Simulation summary

formula & symmetry & system & functional & remark & result \\
\hline
C4CoO4Rb & No. 82 & - & DD-PBE0 & - & calculated minimum direct band gap 6.915 eV \\
LaAsO4 & I41/amd & -3% biaxial strain in the (001) plane, other dimensions held & DFT (r2SCAN) & - & avg. in-plane stress (+ = tension) -9.160 GPa \\
Sn5SSe3Te & I4mm & -2% uniaxial strain along [001] & DFT (r2SCAN) & - & strain energy Es 2.939 meV per atom; tension-positive uniaxial stress -1.725 GPa \\
CrPt2Cd & P4/mmm & -1.2% uniaxial strain along [110] & MACE-MPA-0 (machine-learned potential) & - & V/N 15.9 Å³/atom \\
Al2CuIr2Ni & No. 99 & - & DFT (LDA) & doubtful: it includes the strain energy of another functional's geometry & enthalpy of formation -0.50 eV per atom \\
BaK2O7Ta2 & No. 139 & - & SevenNet-0 (machine-learned potential) & - & enthalpy of formation -2.77 eV per atom \\
Co2FePt5 & No. 65 & - & hybrid DFT (HSE06) & - & magnetic moment 1.22 μ_B/atom \\
FeMn3Ni3 & No. 160 & -1.6% uniaxial deformation along [0001] & PET-MAD-S 1.6 (machine-learned potential) & - & V/N 10.2 Å³/atom \\
HfSiO4 (hafnium(IV) silicate) & No. 65 & - & hybrid DFT (HSE06) & - & calculated minimum direct band gap 3.562 eV \\
Sr2PtNiO6 & R-3 & -1.5% biaxial strain in the (11-20) plane & SevenNet-l3i5 (machine-learned potential) & - & V/N 12.6 Å³/atom \\
Ag2CuFeO8P2 & No. 81 & - & DFT (LDA) & - & maximum local spin moment 3.729 μB \\
MgGa2S2Se2 & P1 & - & DFT-PBEsol & without LO-TO splitting & highest phonon wavenumber at q = 0 (without LO–TO splitting) 349 cm-1 \\